an unsupported (001) nanosheet comprising 6 cationic layers of orthorhombic Pca21-ZrO2 (polarization along c, 1×2 cell, OH⁻-capped positive face and H⁺-capped negative face with 2 of each per cell, 1 Nb replacing Zr and 1 N replacing O per 53 Å² cell, dopants at the film center) was studied in r²SCAN on r²SCAN+rVV10 geometries (remark: not checked against measurements; sensitive to the arrangement of H; its sign can depend on which middle layer the dopants took), where its doping-induced shift of the vacuum level at the positive polar face relative to that at the negative polar face equals -0.02 eV.